Simulation summary

| Crystal | Case | Theory | Remark | Mean F-Zr ICOHP (added F bonded to 1 Zr) [eV] | Mean F-Zr bond order ICOBI (added F bonded to 1 Zr) |
|---|---|---|---|---|---|
| initially bare m-ZrO2(-111) at an oxygen replacement density of 1.5 nm⁻², with 2 F taking the place of each O | simulation cell with a 1.33 nm² cross-section parallel to the surface | r2SCAN+rVV10 | from a provisional projection | -4.51 | 0.52 |